DFT results

According to HSE12s, KCr₂F₇ (No. 65) (on the lattice of KTi2F7) has a calculated band gap of 4.1 eV.

According to evGW@r²SCAN, mercurous iodide (No. 139) (at 1 GPa) has a calculated smallest direct gap of 3.176 eV.

According to vdW-DF, wurtzite-stannite Cu₂CdSiSe₄ (remark: doubtful: it includes the strain energy of another functional's geometry) has a formation energy of -0.3 eV per atom.

At the PBEsol level, B₄P₃As (No. 156) (+2.4% shear strain between [11-20] and [1-100]) shows a lowest optical phonon at the zone centre (negative if imaginary) of 130.5 cm⁻¹, a mean electronic relative permittivity of 9.411 and a long-wavelength refractive index (mean over directions) of 3.068.

According to SevenNet-0 (machine-learned potential), In₄B₂As₅Sb (No. 156) has a formation energy of 0.2 eV per atom.

At the vdW-DF-cx level, TaW₄ (No. 87) shows a formation energy of -0.1 eV per atom.

At the PET-OMAD-S (machine-learned potential) level, YLuH₂O₂S₂ (No. 6) (-1.2% biaxial strain in the (001) plane) shows a volume of 14 Å³ per atom.

At the HSE06 level, Zr3TiO8 (P-43m) (+2.4% biaxial strain in the (001) plane) shows a volume of 11 Å³ per atom.

At the r²SCAN level, MnMo₇ (No. 123) shows a density of states within about 0.2 eV of the Fermi level of 0.655 states/eV per atom, a spin polarisation near the Fermi level of 23.04 % and a largest spin moment on one atom of 2.941 μB.

According to LDA, Si₄H₈N₂S₂ (No. 15) has a hole mass (harmonic mean over directions) of 4.101 m_e.

At the r²SCAN level, Ba₂Sr₂Se₃Te (No. 47) (+1% biaxial strain in the (001) plane) shows a calculated smallest direct gap of 2.275 eV.

At the PBEsol level, TiAlCr2N4 (Pmm2) (at 4.5 GPa) shows a net magnetic moment of 0.6 μB per atom.

According to HSE06, PdNiInSn (No. 99) (-3.6% uniaxial strain along [001], other dimensions held) has a calculated band gap of 0.0 eV.

At the LDA level, CoPtNi₆ (No. 187) shows a formation energy of 0.0 eV per atom.

At the r²SCAN level, BaCu₂Si (No. 160) shows a lattice constant a of 4.150 Å, a lattice constant c of 17.40 Å, a density of 5.614 g/cm³ and a mean distance to the nearest neighbour of 2.607 Å.

According to PBEsol, SrCaSnGeSe4 (P1) (remark: doubtful: it relaxed to a cell whose proportions differ from the given one's by over 8%) has a formation energy of -1.1 eV per atom.

At the PBEsol level, Mg2Pd2Ga3 (C2/m) shows a volume of 17 Å³ per atom.

According to r²SCAN, Mg₂CdHgTe₄ (No. 82) (-1.5% biaxial strain in the (001) plane) has a hole mass (harmonic mean over directions) of 0.315 m_e, an energy relative to the unstrained cell of 1.999 meV/atom and a mean in-plane stress, positive in tension of -0.607 GPa.

At the PBEsol level, BaHgSi (No. 194) shows a calculated band gap of 0.0 eV.

According to AM05, Pb3WO6 (Fm-3m) (at 3 GPa) (remark: doubtful: the gap is so narrow that the bands may be crossed or inverted) has a calculated smallest direct gap of 0.306 eV.

According to PBEsol+DMFT, TaRu2P2 (P-3m1) (on the lattice of TaNi2P2) has a calculated band gap of 0.0 eV.

According to MS1, RbIBr2 (R-3m) (+2.4% uniaxial strain along [0001]) has a mean electron effective mass of 0.84 electron masses.

According to rev-vdW-DF2, HfSnS₃Se (No. 8) (-2.4% uniaxial strain along [010]) has a volume of 23 Å³ per atom.

At the HSE06 level, HgGa₄P₄Te (No. 160) shows a calculated smallest direct gap of 0.369 eV.